Relaxed structures from a DFT study of these cases:
- an N dangling bond (backed by two Ga and one Al) with added F near the interface of Al2O3 on Al0.25Ga0.75N(0001)
- an N dangling bond (backed by two Ga and one Al) near the interface of Al2O3 on Al0.25Ga0.75N(0001)

They can include metastable forms and reference structures, such as a clean host or a free molecule. Learned potentials proposed many of the starting structures, and made any amorphous part.

A periodic cell (Al71FGa56H3N75O79), relaxed in r2SCAN:
285
Lattice="11.4785 0 0 -0.4415 11.47 0 -0.3357 -0.4538 23.5157" pbc="T T T"
N 3.495 0.872 0.019
N 5.593 3.166 0.046
N 2.157 6.684 0.039
N 2.567 3.93 0.136
N 10.956 4.822 0.118
N 7.871 5.493 0.072
N 0.753 10.211 0.079
N 0.345 1.744 0.199
N 8.721 2.409 0.154
N 4.793 6.25 0.236
N 6.871 8.603 0.193
N 6.525 0.166 0.321
N 9.941 7.886 0.326
N 3.921 9.331 0.257
N 9.089 10.947 0.336
Al 5.171 1.459 0.729
Ga 2.193 2.151 0.735
Ga 7.351 3.726 0.688
Ga 10.458 3.041 0.757
Ga 4.345 4.439 0.78
Ga 1.248 5.176 0.79
Ga 9.577 6.015 0.82
Ga 6.58 6.753 0.794
Al 3.587 7.557 0.843
Ga 2.55 10.632 0.773
Ga 10.91 11.444 0.816
Al 8.262 0.74 0.886
Ga 0.088 8.631 0.926
Ga 8.582 9.132 0.907
Al 5.634 9.851 0.867
N 5.165 1.396 2.679
N 2.147 2.162 2.713
N 10.507 2.98 2.711
N 7.395 3.733 2.694
N 4.316 4.488 2.741
N 3.417 7.569 2.731
N 2.547 10.673 2.733
N 8.228 0.694 2.766
N 1.236 5.293 2.753
N 9.613 6.022 2.772
N 6.534 6.806 2.751
N 0.384 8.321 2.769
N 8.713 9.106 2.824
N 5.652 9.902 2.754
N 10.933 11.388 2.76
Al 6.494 0.191 3.349
Al 3.441 0.936 3.348
Ga 5.639 3.194 3.328
Ga 2.548 3.973 3.348
Al 1.692 7.041 3.327
Ga 0.358 1.714 3.368
Ga 8.728 2.484 3.362
Ga 10.951 4.753 3.386
Ga 7.832 5.503 3.369
Ga 4.76 6.281 3.357
Ga 10.042 7.807 3.399
Ga 6.94 8.587 3.419
Ga 3.865 9.368 3.358
Ga 0.808 10.145 3.413
Ga 9.149 10.906 3.404
N 6.518 0.182 5.248
N 1.659 7.044 5.241
N 3.403 0.899 5.263
N 0.309 1.728 5.322
N 8.782 2.48 5.321
N 5.645 3.215 5.286
N 2.542 3.979 5.3
N 10.925 4.71 5.345
N 7.811 5.547 5.321
N 4.795 6.317 5.314
N 10.032 7.845 5.338
N 3.836 9.392 5.306
N 0.821 10.132 5.347
N 6.985 8.567 5.366
N 9.167 10.844 5.353
Ga 8.28 0.686 5.934
Ga 5.174 1.433 5.91
Ga 7.414 3.736 5.925
Ga 4.319 4.508 5.892
Ga 1.223 5.264 5.942
Ga 9.605 6.027 5.928
Al 6.528 6.809 5.915
Ga 3.423 7.582 5.908
Ga 0.349 8.327 5.935
Al 8.73 9.092 5.939
Ga 5.629 9.873 5.923
Al 2.55 10.636 5.933
Ga 11.383 -0.075 5.969
Ga 2.096 2.196 5.951
Al 10.502 2.963 5.955
N 4.271 4.497 7.832
N 6.534 6.809 7.801
N 8.754 9.1 7.832
N 2.566 10.609 7.829
N -0.059 -0.049 7.924
N 8.285 0.708 7.891
N 5.16 1.447 7.859
N 2.058 2.23 7.927
N 10.499 2.907 7.864
N 7.44 3.701 7.876
N 1.253 5.23 7.92
N 9.619 6.015 7.867
N 3.43 7.624 7.862
N 0.349 8.316 7.882
N 5.584 9.877 7.869
Ga 5.628 3.238 8.443
Ga 4.757 6.301 8.413
Ga 6.962 8.619 8.446
Ga 6.501 0.194 8.509
Ga 3.395 0.924 8.516
Al 0.331 1.691 8.547
Al 8.75 2.45 8.47
Al 2.573 3.973 8.478
Ga 10.91 4.723 8.507
Ga 7.84 5.526 8.472
Ga 1.68 7.055 8.507
Ga 10.059 7.795 8.51
Al 3.855 9.378 8.473
Ga 0.807 10.096 8.539
Ga 9.194 10.886 8.507
N 4.768 6.28 10.332
N 8.779 2.466 10.352
N 5.605 3.271 10.378
N 2.655 3.981 10.387
N 7.814 5.537 10.419
N 6.938 8.697 10.378
N 3.855 9.414 10.368
N 6.461 0.206 10.469
N 3.368 0.89 10.483
N 0.304 1.681 10.494
N 10.879 4.697 10.477
N 1.694 7.031 10.479
N 10.063 7.76 10.455
N 0.85 10.045 10.501
N 9.214 10.883 10.451
Ga 7.407 3.716 10.919
Ga 1.238 5.202 10.889
Ga 5.124 1.515 11.034
Al 10.461 2.93 11.047
Al 4.384 4.563 10.985
Ga 6.503 6.863 10.961
Ga 3.496 7.598 10.976
Ga 8.747 9.106 11.005
Al 5.596 9.907 10.993
Ga 8.28 0.684 11.069
Ga 2.086 2.231 11.067
Ga 0.341 8.257 11.147
Al 2.553 10.598 11.113
Ga -0.06 -0.184 11.187
Ga 9.543 6.009 11.175
H 8.312 0.688 12.603
O 4.746 4.764 12.744
O 1.176 4.992 12.716
O 6.601 7.335 12.726
O 5.338 9.902 12.731
O 7.339 3.361 12.75
O 3.874 7.474 12.778
O 9.068 8.952 12.824
O 4.734 2.023 12.851
O 10.411 2.974 12.87
O 2.591 10.779 12.907
O 1.872 2.426 12.983
O 9.009 6.099 13.005
O 0.237 7.872 13.046
O -0.245 10.718 12.986
Al 5.693 3.387 13.625
Al 8.16 7.635 13.559
Al 8.764 2.842 13.744
Al 0.517 3.569 13.669
Al 5.324 8.286 13.698
Al 3.991 6.026 13.802
Al 0.843 6.371 13.783
Al 4.168 10.731 13.833
Al 3.316 2.171 13.988
Al 10.574 9.183 13.95
Al 1.142 11.152 14.183
O 8.691 1.273 14.621
O -0.354 5.335 14.587
O 2.409 6.17 14.654
O 5.549 0.395 14.817
O 4.144 3.548 14.836
Al 9.342 5.692 14.795
O 6.967 8.556 14.752
O 5.105 6.767 14.917
O 4.242 9.3 14.864
O 3.099 0.69 14.992
O 0.438 0.8 15.047
O 9.03 3.941 15.048
O 9.61 7.593 14.98
O 6.686 2.906 15.083
O 0.751 9.648 15.119
O 9.475 10.185 15.115
Al 10.168 0.438 15.255
Al 7.047 1.083 15.438
O 0.88 3.348 15.396
O 7.528 5.846 15.513
Al 8.002 9.54 15.845
Al 6.513 7.227 16.009
Al 7.502 4.132 16.175
Al -0.104 4.733 16.328
Al 4.514 0.754 16.355
Al 2.357 6.353 16.424
O 7.27 11.008 16.415
Al 0.559 1.919 16.545
Al 4.351 3.868 16.581
Al 4.03 9.031 16.556
O 2.515 8.103 16.733
O 10.313 1.264 16.781
O 9.752 5.681 16.797
Al 0.99 9.116 16.772
O 0.739 6.144 16.873
Al 9.652 7.465 16.902
O 6.153 1.34 17.039
O 7.989 8.161 16.974
O 3.818 2.27 17.123
O 5.935 4.424 17.217
O 5.314 7.951 17.215
O 3.268 5.116 17.285
O 10.805 8.78 17.29
O 3.95 10.662 17.296
O -0.203 3.392 17.533
O 8.491 3.693 17.658
Al 7.164 0.294 17.937
Al 9.619 2.378 17.947
O 1.514 1.307 17.975
O 1.558 9.804 18.365
Al 9.084 5.24 18.541
O 8.49 1.107 18.657
Al 3.275 2.232 18.806
O 9.715 7.109 18.837
Al 5.056 7.581 18.932
Al 5.893 4.548 19.04
Al 10.269 9.202 18.963
Al 1.515 -0.081 19.098
O 5.897 10.713 19.091
O 2.104 3.582 19.186
Al 2.929 5.214 19.248
O 8.674 10.011 19.22
Al 4.082 10.568 19.216
O -0.639 10.914 19.183
Al 0.285 3.363 19.325
O 4.655 5.916 19.28
O 3.735 8.73 19.256
O 10.657 4.833 19.449
O 1.682 6.558 19.375
O 3.397 0.522 19.467
O 10.567 2.057 19.48
O 4.803 3.179 19.512
Al 1.931 8.367 19.526
Al 9.848 0.391 19.568
O 7.534 5.121 19.564
Al -0.201 6.565 19.691
Al 7.096 9.607 19.731
O 6.464 8.023 19.818
O 0.094 8.417 19.957
O 1.56 -0.305 21.022
O 3.095 4.976 21.136
O 6.704 1.976 21.22
O 0.548 3.54 21.221
O 3.994 10.537 21.197
O 9.29 0.528 21.295
O 2.035 8.676 21.316
O 3.409 2.197 21.423
Al 5.22 2.851 21.394
O 5.795 4.672 21.421
O 10.67 6.253 21.404
Al 3.18 0.378 21.543
O 8.926 3.755 21.468
Al 7.585 5.047 21.499
O 7.217 9.676 21.506
O 7.957 6.85 21.612
O 4.781 7.545 21.612
O 10.006 9.199 21.641
Al 0.451 9.547 21.622
Al 10.579 4.46 21.712
Al 8.322 2.035 21.767
Al 2.241 3.555 21.769
Al 6.575 7.997 21.756
Al 4.451 5.793 21.881
Al 3.648 8.927 21.901
Al 9.569 7.464 22.001
Al 8.728 10.4 22.031
H 0.01 1.256 22.693
H 6.215 -0.305 22.811
F 0.768 7.225 23.108

A periodic cell (Al71FGa56H3N75O79), relaxed in r2SCAN:
285
Lattice="11.4785 0 0 -0.4415 11.47 0 -0.3357 -0.4538 23.5157" pbc="T T T"
N 3.486 0.884 0.017
N 5.57 3.183 0.046
N 8.714 2.398 0.15
N 2.523 4.002 0.124
N 10.945 4.793 0.121
N 7.843 5.496 0.07
N 0.794 10.091 0.052
N 0.35 1.684 0.197
N 4.704 6.291 0.205
N 6.905 8.598 0.188
N 6.527 0.167 0.317
N 10.024 7.847 0.321
N 3.937 9.326 0.253
N 9.105 10.924 0.329
N 1.735 7.06 0.436
Al 5.167 1.462 0.727
Ga 2.179 2.174 0.722
Ga 10.462 3.001 0.75
Ga 7.341 3.721 0.686
Ga 4.318 4.465 0.772
Ga 9.566 6 0.812
Ga 6.539 6.762 0.778
Ga 2.557 10.623 0.759
Ga 10.947 11.343 0.803
Al 8.273 0.721 0.88
Ga 1.2 5.197 0.854
Al 3.527 7.584 0.887
Ga 0.316 8.38 0.852
Ga 8.65 9.097 0.899
Al 5.656 9.843 0.862
N 5.164 1.392 2.674
N 2.147 2.166 2.7
N 10.508 2.966 2.706
N 7.392 3.725 2.689
N 4.308 4.49 2.734
N 6.517 6.797 2.737
N 5.653 9.893 2.749
N 2.545 10.666 2.722
N 10.943 11.368 2.748
N 8.233 0.682 2.76
N 1.231 5.292 2.792
N 9.608 6.011 2.767
N 3.401 7.561 2.761
N 0.39 8.301 2.792
N 8.718 9.089 2.816
Al 6.496 0.184 3.342
Al 3.437 0.93 3.337
Ga 5.633 3.191 3.321
Ga 0.359 1.695 3.354
Ga 8.727 2.473 3.355
Ga 2.548 3.965 3.36
Ga 10.935 4.739 3.395
Ga 7.826 5.5 3.359
Ga 4.754 6.276 3.367
Al 1.679 7.041 3.39
Ga 10.06 7.803 3.385
Ga 6.944 8.578 3.407
Ga 3.865 9.371 3.361
Ga 0.803 10.114 3.398
Ga 9.156 10.89 3.392
N 6.517 0.176 5.242
N 3.401 0.893 5.255
N 0.309 1.719 5.313
N 8.781 2.473 5.315
N 5.642 3.211 5.281
N 2.542 3.971 5.308
N 7.808 5.542 5.314
N 4.794 6.31 5.32
N 1.661 7.033 5.283
N 10.031 7.836 5.335
N 3.837 9.387 5.308
N 0.822 10.123 5.344
N 9.168 10.836 5.345
N 10.921 4.701 5.351
N 6.985 8.559 5.357
Ga 8.281 0.677 5.926
Ga 5.172 1.426 5.903
Ga 2.095 2.185 5.949
Ga 7.413 3.73 5.919
Ga 4.319 4.501 5.897
Ga 9.601 6.023 5.925
Al 6.529 6.804 5.914
Ga 3.427 7.579 5.921
Ga 0.343 8.325 5.941
Al 8.731 9.084 5.931
Ga 5.632 9.867 5.919
Al 2.547 10.631 5.929
Ga 11.385 -0.085 5.961
Al 10.5 2.952 5.952
Ga 1.219 5.25 5.956
N 4.271 4.492 7.836
N 6.535 6.805 7.8
N 8.753 9.095 7.827
N 2.567 10.604 7.828
N -0.058 -0.054 7.919
N 8.285 0.703 7.885
N 5.16 1.442 7.854
N 2.058 2.224 7.926
N 10.499 2.9 7.862
N 7.44 3.696 7.872
N 1.252 5.222 7.93
N 9.618 6.009 7.866
N 3.433 7.621 7.871
N 0.347 8.313 7.888
N 5.585 9.873 7.865
Ga 5.63 3.232 8.441
Ga 4.76 6.297 8.416
Ga 6.963 8.615 8.444
Ga 6.502 0.19 8.504
Ga 3.397 0.919 8.514
Al 0.331 1.685 8.545
Al 8.75 2.444 8.466
Al 2.574 3.966 8.481
Ga 10.907 4.716 8.508
Ga 7.841 5.52 8.471
Ga 1.679 7.05 8.509
Ga 10.057 7.79 8.509
Al 3.856 9.376 8.473
Ga 0.808 10.092 8.538
Ga 9.194 10.881 8.502
N 8.779 2.462 10.349
N 4.769 6.277 10.334
N 5.606 3.268 10.377
N 2.656 3.977 10.389
N 7.814 5.533 10.418
N 6.939 8.694 10.377
N 3.856 9.412 10.369
N 9.215 10.88 10.447
N 6.462 0.202 10.465
N 3.37 0.887 10.482
N 0.305 1.678 10.493
N 10.878 4.693 10.479
N 1.695 7.027 10.481
N 10.063 7.756 10.455
N 0.852 10.043 10.502
Ga 7.408 3.712 10.917
Ga 1.238 5.198 10.889
Ga 5.126 1.512 11.031
Al 10.461 2.927 11.046
Al 4.386 4.56 10.985
Ga 6.505 6.861 10.961
Ga 3.497 7.595 10.976
Ga 8.748 9.104 11.002
Al 5.597 9.904 10.992
Ga 8.281 0.68 11.067
Ga 2.086 2.226 11.066
Ga 0.341 8.255 11.145
Al 2.554 10.596 11.112
Ga -0.06 -0.187 11.185
Ga 9.543 6.006 11.175
H 8.31 0.681 12.6
O 7.343 3.363 12.749
O 4.749 4.764 12.743
O 1.175 4.991 12.718
O 6.602 7.335 12.726
O 5.34 9.901 12.731
O 4.737 2.025 12.848
O 3.875 7.473 12.778
O 9.069 8.954 12.822
O 10.413 2.974 12.87
O 2.593 10.78 12.907
O 1.875 2.423 12.984
O 9.011 6.101 13.006
O 0.239 7.873 13.046
O -0.244 10.721 12.986
Al 5.696 3.389 13.623
Al 8.161 7.638 13.557
Al 8.768 2.847 13.745
Al 0.52 3.565 13.668
Al 5.325 8.285 13.698
Al 3.992 6.025 13.802
Al 0.845 6.373 13.782
Al 4.17 10.73 13.833
Al 10.576 9.185 13.949
Al 3.321 2.171 13.986
Al 1.144 11.156 14.181
O 8.694 1.277 14.618
O -0.353 5.346 14.594
O 2.41 6.172 14.655
O 5.551 0.397 14.813
O 4.147 3.55 14.834
Al 9.344 5.698 14.795
O 6.969 8.558 14.752
O 5.107 6.766 14.916
O 4.244 9.3 14.866
O 3.102 0.692 14.991
O 0.44 0.804 15.047
O 9.611 7.598 14.981
O 6.69 2.911 15.081
O 9.035 3.946 15.05
O 0.754 9.651 15.118
O 9.477 10.189 15.114
Al 10.17 0.441 15.253
Al 7.05 1.086 15.433
O 0.878 3.352 15.397
O 7.531 5.849 15.513
Al 8.004 9.543 15.843
Al 6.516 7.23 16.007
Al 7.505 4.136 16.175
Al -0.104 4.738 16.329
Al 4.517 0.757 16.35
Al 2.359 6.356 16.425
O 7.272 11.012 16.41
Al 0.558 1.924 16.544
Al 4.356 3.87 16.577
Al 4.032 9.035 16.559
O 2.515 8.106 16.736
O 10.313 1.269 16.779
O 9.754 5.689 16.804
Al 0.992 9.124 16.772
O 0.746 6.139 16.886
Al 9.655 7.472 16.903
O 6.155 1.345 17.034
O 7.992 8.165 16.974
O 3.82 2.273 17.118
O 5.938 4.427 17.217
O 5.318 7.952 17.212
O 3.276 5.119 17.285
O 10.809 8.783 17.292
O 3.954 10.669 17.293
O -0.207 3.398 17.535
O 8.493 3.701 17.66
Al 7.166 0.297 17.932
Al 9.617 2.383 17.945
O 1.517 1.315 17.975
O 1.564 9.815 18.36
Al 9.086 5.248 18.545
O 8.488 1.113 18.654
Al 3.265 2.234 18.795
O 9.723 7.121 18.847
Al 5.069 7.587 18.931
Al 5.896 4.55 19.039
Al 10.268 9.2 18.969
Al 1.513 -0.075 19.099
O 5.901 10.718 19.087
O 2.099 3.586 19.182
Al 2.936 5.213 19.236
O 3.749 8.741 19.245
O 8.674 10.02 19.207
Al 4.087 10.579 19.214
O -0.638 10.915 19.181
Al 0.279 3.368 19.324
O 4.662 5.924 19.285
O 1.698 6.564 19.379
O 3.396 0.529 19.467
O 10.566 2.06 19.477
O 4.796 3.187 19.511
O 10.654 4.843 19.46
Al 1.946 8.377 19.514
Al 9.847 0.392 19.563
O 7.535 5.126 19.566
Al -0.187 6.572 19.696
Al 7.1 9.612 19.724
O 6.486 8.021 19.806
O 0.109 8.422 19.953
O 1.554 -0.291 21.023
O 3.112 4.962 21.121
O 6.698 1.993 21.223
O 0.543 3.54 21.212
O 4.006 10.555 21.196
O 9.284 0.53 21.29
O 2.058 8.716 21.291
O 3.401 2.202 21.431
Al 5.211 2.862 21.395
O 5.797 4.682 21.422
O 10.713 6.267 21.425
Al 3.177 0.383 21.541
O 8.927 3.762 21.471
Al 7.587 5.051 21.501
O 7.216 9.683 21.498
O 7.98 6.851 21.611
O 4.8 7.56 21.595
O 10.004 9.203 21.617
Al 0.461 9.544 21.606
Al 10.582 4.464 21.717
Al 8.318 2.037 21.765
Al 2.234 3.556 21.751
Al 4.459 5.809 21.847
Al 6.598 7.999 21.751
Al 3.667 8.942 21.897
Al 9.593 7.467 22.006
Al 8.731 10.4 22.024
F 1.592 6.502 22.491
H 0.013 1.207 22.69
H 6.216 -0.303 22.806

A periodic cell (Al71FGa56H3N75O79, charge +1, net moment 1 μB), relaxed in r2SCAN:
285
Lattice="11.4785 0 0 -0.4415 11.47 0 -0.3357 -0.4538 23.5157" pbc="T T T"
N 3.495 0.891 0.026
N 0.789 10.095 0.048
N 2.529 4.003 0.125
N 10.937 4.786 0.11
N 7.841 5.495 0.078
N 0.36 1.682 0.2
N 8.716 2.396 0.174
N 4.698 6.293 0.211
N 6.905 8.589 0.189
N 3.938 9.331 0.248
N 6.529 0.15 0.337
N 10.02 7.85 0.313
N 9.102 10.927 0.333
N 1.734 7.057 0.426
N 5.602 3.167 0.469
Ga 2.181 2.172 0.741
Al 5.151 1.364 0.822
Ga 10.477 2.994 0.759
Ga 7.436 3.747 0.777
Ga 4.263 4.522 0.838
Ga 9.573 6.01 0.814
Ga 6.54 6.763 0.794
Ga 0.312 8.38 0.846
Ga 2.548 10.617 0.76
Ga 10.944 11.342 0.81
Al 8.275 0.713 0.904
Ga 1.186 5.199 0.853
Al 3.52 7.596 0.891
Ga 8.65 9.096 0.904
Al 5.659 9.824 0.874
N 5.161 1.366 2.732
N 2.15 2.165 2.711
N 10.512 2.963 2.711
N 7.41 3.727 2.746
N 6.517 6.792 2.746
N 2.543 10.664 2.722
N 8.233 0.677 2.777
N 4.301 4.494 2.775
N 1.229 5.288 2.788
N 9.61 6.011 2.766
N 3.401 7.561 2.763
N 0.39 8.298 2.785
N 8.719 9.086 2.818
N 5.654 9.885 2.757
N 10.943 11.366 2.751
Al 6.507 0.165 3.377
Al 3.423 0.919 3.37
Ga 0.359 1.69 3.368
Ga 8.743 2.459 3.389
Ga 5.636 3.185 3.351
Ga 2.533 3.962 3.385
Ga 10.934 4.738 3.405
Ga 7.835 5.514 3.39
Ga 4.755 6.29 3.393
Al 1.677 7.039 3.393
Ga 10.064 7.803 3.392
Ga 6.948 8.575 3.42
Ga 3.863 9.371 3.373
Ga 0.801 10.109 3.404
Ga 9.161 10.883 3.405
N 6.521 0.17 5.264
N 3.396 0.89 5.273
N 0.309 1.717 5.32
N 8.785 2.468 5.334
N 5.643 3.208 5.297
N 2.539 3.969 5.322
N 7.81 5.544 5.331
N 4.794 6.312 5.334
N 1.66 7.031 5.282
N 10.032 7.834 5.337
N 3.836 9.386 5.314
N 0.822 10.12 5.345
N 10.921 4.7 5.355
N 6.987 8.557 5.365
N 9.17 10.832 5.352
Ga 8.286 0.671 5.946
Ga 5.172 1.421 5.92
Ga 7.416 3.729 5.934
Ga 4.318 4.501 5.911
Ga 9.606 6.024 5.939
Al 6.53 6.805 5.93
Ga 3.423 7.579 5.932
Ga 0.343 8.323 5.949
Al 8.733 9.081 5.942
Ga 5.631 9.86 5.935
Al 2.545 10.626 5.943
Ga 11.386 -0.088 5.971
Ga 2.091 2.183 5.968
Al 10.505 2.952 5.967
Ga 1.217 5.252 5.968
N 4.271 4.492 7.843
N 6.535 6.806 7.809
N 8.753 9.095 7.833
N 2.565 10.602 7.835
N -0.059 -0.054 7.924
N 8.287 0.701 7.896
N 5.161 1.441 7.863
N 2.057 2.224 7.935
N 10.501 2.901 7.87
N 7.443 3.696 7.881
N 1.252 5.223 7.935
N 9.62 6.011 7.874
N 3.43 7.621 7.875
N 0.347 8.313 7.891
N 5.585 9.87 7.875
Ga 5.631 3.232 8.447
Ga 4.758 6.299 8.421
Ga 6.503 0.187 8.512
Ga 3.396 0.917 8.52
Al 8.752 2.443 8.474
Al 2.573 3.967 8.488
Ga 10.908 4.717 8.516
Ga 7.841 5.522 8.477
Ga 1.678 7.051 8.516
Ga 10.058 7.793 8.516
Ga 6.964 8.615 8.454
Al 3.855 9.374 8.481
Ga 0.805 10.092 8.544
Ga 9.195 10.88 8.511
Al 0.331 1.683 8.553
N 4.767 6.281 10.334
N 8.782 2.462 10.354
N 5.609 3.269 10.378
N 2.656 3.978 10.394
N 7.815 5.537 10.421
N 6.939 8.694 10.383
N 3.854 9.411 10.372
N 6.463 0.201 10.469
N 3.37 0.887 10.485
N 0.305 1.678 10.497
N 10.88 4.696 10.484
N 1.692 7.029 10.485
N 10.063 7.762 10.458
N 0.847 10.045 10.504
N 9.214 10.882 10.453
Ga 7.412 3.715 10.912
Ga 1.24 5.2 10.892
Ga 5.128 1.51 11.026
Al 10.464 2.928 11.044
Al 4.388 4.563 10.979
Ga 6.502 6.861 10.963
Ga 3.494 7.596 10.979
Ga 8.746 9.106 11.007
Al 5.595 9.903 10.993
Ga 8.281 0.681 11.073
Ga 2.087 2.226 11.062
Ga 0.34 8.259 11.147
Al 2.551 10.595 11.108
Ga -0.062 -0.186 11.19
Ga 9.545 6.012 11.171
H 8.308 0.685 12.606
O 7.354 3.373 12.744
O 4.764 4.776 12.73
O 1.182 4.996 12.724
O 6.587 7.333 12.73
O 5.329 9.898 12.73
O 4.745 2.026 12.842
O 3.862 7.469 12.783
O 9.058 8.958 12.828
O 10.423 2.98 12.869
O 2.58 10.773 12.898
O 1.873 2.422 12.983
O 9.016 6.119 12.999
O 0.239 7.884 13.046
O -0.255 10.724 12.994
Al 5.703 3.399 13.599
Al 8.143 7.642 13.554
Al 8.78 2.855 13.732
Al 0.529 3.566 13.66
Al 5.309 8.287 13.694
Al 3.99 6.018 13.802
Al 0.852 6.386 13.776
Al 4.157 10.733 13.82
Al 3.327 2.172 13.967
Al 10.564 9.181 13.95
Al 1.138 11.152 14.174
O 8.697 1.293 14.619
O -0.345 5.374 14.603
O 2.407 6.179 14.665
O 5.563 0.392 14.796
O 4.135 3.576 14.795
Al 9.358 5.721 14.771
O 6.958 8.569 14.75
O 5.098 6.768 14.921
O 4.225 9.306 14.861
O 3.112 0.68 14.964
O 9.05 3.963 15.036
O 9.626 7.616 14.983
O 0.434 0.804 15.054
O 6.687 2.923 15.068
O 0.753 9.659 15.128
O 9.47 10.192 15.12
Al 10.161 0.44 15.251
Al 7.051 1.1 15.418
O 0.858 3.359 15.397
O 7.553 5.881 15.466
Al 7.993 9.551 15.84
Al 6.51 7.236 15.993
Al 7.525 4.164 16.122
Al 4.526 0.747 16.309
Al -0.115 4.748 16.328
Al 2.348 6.362 16.428
O 7.271 11.027 16.409
Al 0.522 1.933 16.523
Al 4.353 3.886 16.528
Al 4.019 9.041 16.55
O 10.295 1.267 16.787
O 9.747 5.705 16.814
O 2.503 8.111 16.759
Al 0.984 9.141 16.782
O 0.746 6.124 16.923
Al 9.653 7.49 16.892
O 6.141 1.356 17.02
O 3.796 2.275 17.021
O 7.988 8.171 16.973
O 5.939 4.506 17.107
O 5.316 7.975 17.206
O 3.271 5.112 17.278
O 10.805 8.796 17.312
O 3.937 10.681 17.287
O -0.225 3.402 17.537
O 8.469 3.719 17.647
Al 7.154 0.309 17.918
Al 9.595 2.396 17.942
O 1.511 1.307 17.96
O 1.561 9.836 18.377
Al 9.077 5.268 18.537
Al 3.091 2.18 18.611
O 8.455 1.143 18.67
Al 5.906 4.646 18.887
O 9.716 7.133 18.864
Al 5.063 7.623 18.923
Al 10.247 9.198 18.988
Al 1.489 -0.08 19.13
O 5.884 10.747 19.088
O 2.084 3.575 19.162
Al 2.938 5.211 19.205
O 8.654 10.043 19.209
Al 4.067 10.602 19.199
O -0.655 10.922 19.22
O 4.816 3.257 19.314
Al 0.255 3.381 19.328
O 4.666 5.953 19.254
O 3.743 8.762 19.253
O 1.699 6.564 19.388
O 3.389 0.585 19.468
O 10.555 2.062 19.476
O 10.63 4.843 19.479
Al 1.943 8.38 19.517
Al 9.817 0.404 19.569
O 7.504 5.141 19.552
Al -0.189 6.578 19.701
Al 7.079 9.638 19.732
O 6.478 8.041 19.808
O 0.108 8.429 19.962
O 1.573 -0.261 21.037
Al 5.179 2.917 21.01
O 3.126 4.953 21.085
O 0.555 3.545 21.211
O 4.005 10.571 21.187
O 9.225 0.545 21.293
O 2.055 8.728 21.294
O 6.59 2.009 21.37
O 10.709 6.268 21.43
Al 3.213 0.411 21.549
O 3.525 2.257 21.483
O 8.89 3.75 21.465
O 5.76 4.632 21.457
Al 7.556 5.042 21.504
O 7.198 9.691 21.508
O 7.962 6.838 21.61
O 4.793 7.553 21.597
O 9.986 9.21 21.609
Al 0.46 9.555 21.607
Al 10.567 4.46 21.702
Al 6.59 8.001 21.749
Al 8.269 2.042 21.799
Al 2.251 3.568 21.754
Al 4.447 5.806 21.855
Al 3.668 8.951 21.889
Al 9.58 7.467 21.997
Al 8.715 10.406 22.029
F 1.61 6.487 22.484
H 0.027 1.206 22.693
H 6.199 -0.306 22.826
